crystal & symmetry & case & functional & remark & result \\
\hline
TaPI & No. 156 & - & PET-MAD-S 1.6 (machine-learned potential) & doubtful: it includes the strain energy of another functional's geometry & formation enthalpy -0.37 eV/atom \\
Bi$_2$FeAlO$_6$ & No. 146 & +1% strain applied along the [0001] axis & DFT (PBE) & - & cell volume per atom 12.4 Å^3/atom \\